* gold tin phosphide (AuSn3P2) (I4/mmm): r2SCAN meta-GGA computed VBM–CBM gap 0.0 eV